First-principles data

crystal, space group, system, method, CBM depth below vacuum [eV]
ordered Hg0.4Zn0.6Se0.8Te0.2(010) surface, R3m, 6.3 Å thick, MS-B86bl, 4.02
Hf4PtS10, C2/m, "freestanding sheet, number of layers: 2", rVV10, 5.26
At2Bi3LiO4(110) surface, Amm2, 7.9 Å thick, PBEsol, 3.28
Na2TiO3, C2/c, "(001) surface, 10.0 Å film", PBEsol+U, 1.32